RPBE run on osmium platinum oxide OsPtO4 (#65), (010) slab, 12.9 Å thick layer finished: density of states within about 0.2 eV of the Fermi level = 0.748 states/eV per atom
PET-MAD-S 1.6 (machine-learned potential) run on GaAl2PAs2 (#156), neutral Li interstitial defect (Li_i), pure-element reservoirs, 24-atom supercell finished: defect formation energy = -0.46 eV
r2SCAN meta-GGA run on Li6AgZn (R-3m) (remark: doubtful: it includes the strain energy of another functional's geometry) finished: energy of formation = -0.09 eV per atom
DFT-LDA run on HfWMo2SeTe7 (#6) finished: density of states within about 0.4 eV of the Fermi level = 0.348 states/eV per atom
revPBE run on cesium bismuth oxide CsBiO3 (#221) finished: volume = 17.9 Å³ per atom
GGA-PBEsol run on ferroelectric orthorhombic HfO2 finished: calculated smallest direct gap = 4.559 eV [measured: HfO2 (phase not stated): smallest direct gap = 5.9 eV]
GW (G0W0@PBE) run on SnGe3O8 (#3) finished: calculated band gap = 3.36 eV
r2SCAN meta-GGA run on 312 MAX phase Ti3C2Ge, Ti-site Zr (ZrTi) (3-fold site), doped with 16.7% zirconium finished: lattice constant a = 3.137 Å, lattice constant c = 18.05 Å, mean distance from the doped site to its 3 nearest neighbours = 2.223 Å, change in volume per atom = 4.218 %